DFT results

InGaZnO₄ in the amorphous state, reaction Zn-O + H2S → Zn-SH + H-O of one molecule with one Zn-O bond, final (product) state at a representative Zn–O bond (2.01 Å), attacked Zn environment 4 O, leaving O environment 2 Zn + 2 In at 107°, 118° and 127° to the bond
functional: r2SCAN+rVV10
remark: a learned potential made the glass; other bonds change too; the molecule falls apart with no barrier
atoms-in-molecules (AIM) charge on the Zn undergoing attack: 1.22 e
Bader charge of the leaving oxygen: -1.27 e
net Bader charge on the reacting molecule's S: -0.57 e
transferred-H Bader charge: 0.59 e